Simulation summary

Calculations on carbon on the oxygen site next to sulfur on the oxygen site in monoclinic HfO₂ (charge +4, at a 3-fold site of O, C1 symmetry) with PBEsol at r2SCAN's lattice yield an interatomic distance d_C–O from the defect C, averaged over 2 adjacent O atoms of 1.322 Å.